{"compound": "AgAsKRb", "space_group": "P2_1/m, monoclinic", "method": "DFT (PBEsol)", "atomic volume [Å³ per atom]": 30.5}
{"compound": "AlAsGa3N3", "space_group": "Pm, monoclinic", "method": "PET-OMAD-S (machine-learned potential)", "atomic volume [Å³ per atom]": 13.5}
{"compound": "V9W2", "space_group": "C2/m", "method": "vdW-DF3-opt2", "atomic volume [Å³ per atom]": 13.6}
{"compound": "In3PbRu2", "space_group": "Fmmm, orthorhombic", "method": "PET-OMAD-S (machine-learned potential)", "atomic volume [Å³ per atom]": 21.4}
{"compound": "AlCl6Fr2Na", "space_group": "Fm-3m, cubic", "method": "HSE06 hybrid DFT", "atomic volume [Å³ per atom]": 28.6}
{"compound": "BeCr2Ru4Sn", "space_group": "P4/mmm, tetragonal", "method": "r2SCAN meta-GGA", "atomic volume [Å³ per atom]": 13.4}
{"compound": "Mg2GeSiO6", "space_group": "P21/c", "method": "r2SCAN+rVV10", "atomic volume [Å³ per atom]": 8.6}
{"compound": "IrSe2Zr6", "space_group": "P-62m, hexagonal", "method": "DFT (PBEsol)", "atomic volume [Å³ per atom]": 19.4}